Task: estimate the r²SCAN result for a C interstitial defect (C_i) in zeta-Ti4N3 (remark: with one N atom pushed out of its site).
Answer: effective volume of one added carbon atom 2.5 Å3